DFT results

Q: What does rev-vdW-DF2 give for the reaction Mo(CH2CHCH2)Cp(CO)2* + H* → Mo(CH2CHCH2)(CO)2* + CpH* on Mo(110) precovered with 4.6 H per nm² (1.75 nm² cell) (remark: the barrier may be far too high, as the path may not begin at the reactant's lowest pose; the barrier may be too low, as DFT didn't follow the whole path; DFT didn't follow the whole path)?
A: The length of the breaking Mo-C bond in the transition state is 3.40 Å, the length of the forming C-H bond in the transition state is 1.12 Å, the magnitude of the imaginary vibrational wavenumber at the saddle point, slab kept rigid is 33 cm⁻¹, the transition-state net Bader charge of the adsorbate is -2.88 e and the zero-point energy correction to the forward activation energy is 0.01 eV.